First-principles data

Formula  Symmetry  System  Functional  Remark  Result
Sc4Sb2AsTe  P2/m  Co substituting for As, 1 in 4  DFT (PBEsol)  -  ΔE_sub 4.04 eV
Ba2Cu4Zn5  C2/m  (100) surface, 15.3 Å film  HSE06 hybrid DFT  -  computed energy band gap 0.00 eV
YSc4InN6 (yttrium scandium indium nitride)  Pm, no. 6  substitutional Pb on the Sc site (site 2 of 4), 1 out of 16  HSE06 hybrid DFT  -  computed maximum bandgap in the neighbourhood of the Fermi energy 1.228 eV; computed energy of the lowest unoccupied state relative to the highest occupied state 0.000 eV
ordered NbW0.5Mo0.5  P4/mmm, no. 123  (110) face, 4.5 Å thick  DFT (PBEsol)  doubtful  density of states N(E) averaged over approximately EF ± 0.2 eV 1.499 states/eV per atom